Simulation summary

DFT (r2SCAN) gives wadeite-type potassium tetrasilicate a density of 3.08 g/cc, an energy relative to competing phases of -6 meV/atom and an atomisation energy per atom of 5.92 eV atom⁻¹. Measurements on K2Si4O9 (phase not stated) find a density of 2.335 g/cm³.
the RPA on the volume (on r2SCAN's orbitals) gives AlZr4N3 in Pm-3m a V_RPA of 14.05 Å3/atom.
DFT (r2SCAN) gives Y5Zr3N8 in R-3m a total magnetic moment per atom of 0.00 μB per atom.
Boltzmann equation in PET-MAD, on a structure that the potential relaxed and DFT didn't predicts that SrBi2O6 in P-31m (temperature: 300) has an off-diagonal share of the lattice thermal conductivity at 300 K in an MLIP-based BTE calculation of 2.49 %, a MLIP-BTE ratio of four-phonon to total scattering for heat-conducting modes at T = 300 K of 5.7 %, a phonon MFP at 50% of cumulative κL at 300 K from the Boltzmann transport equation with an MLIP of 40.3 nm, a BTE-calculated a-axis lattice thermal conductivity κL at T = 300 K using a machine learning potential (MLP) of 7.65 W m⁻¹ K⁻¹, a lattice thermal conductivity along the b axis at 300 K from the Boltzmann transport equation with a machine-learning potential of 7.65 W m⁻¹ K⁻¹ and a lattice thermal conductivity along the c axis at 300 K (BTE, MLIP) of 3.91 W m⁻¹ K⁻¹.
PBEsol+DMFT at 600 K with a fixed double counting, paramagnetic gives V3In2C in P4_132 a DMFT spectral gap in the paramagnetic state of 0.0 eV, a DMFT mass enhancement of 1.40, a γ per formula unit (DMFT) of 13.6 mJ/(mol K²), a largest DMFT instantaneous on-site magnetic moment (z component) of 1.91 Bohr magnetons and a largest dynamically screened local magnetic moment along a single axis in the paramagnetic phase (DMFT) of 0.30 Bohr magnetons.
DFT (r2SCAN) gives FePt5 in Cmmm a heat of formation of -0.22 eV atom⁻¹.
PBEsol+DMFT at 600 K with a fixed double counting predicts that Fe7Al3 in C2/m has a magnetic-ion contribution to the states at the poorer edge of the DMFT gap (0 if there is no gap or a wide band sets it) of 0.00 % and an average long-lived magnetic moment of the Fe atoms from DMFT of 1.61 Bohr magnetons.
r2SCAN+U with independent particles and HSE06's gap, at 589 nm predicts that Ni2GeO4 in Fd-3m (gap: HSE06, wavelength: 589, thickness: 500) has a refractive index at 589 nm (for photon energies below the direct gap) of 2.03 and a birefringence at 589 nm (if below the direct band gap) of 0.007.
DFT (r2SCAN) gives Y4FeGe8 in Pmm2 a total magnetic moment per atom of 0.00 μB per atom.
hybrid DFT (HSE06) predicts that YAs3Te6 in P2_1/m has a calculated direct band gap of 0.60 eV.
DFT (r2SCAN) predicts that TbCrB4 in Pbam has a shear modulus G of 211 GPa and a Young's modulus (Y) of 472 GPa.
DFT (r2SCAN) gives U2V2O11 in P21/c a heat of formation of -2.89 eV atom⁻¹.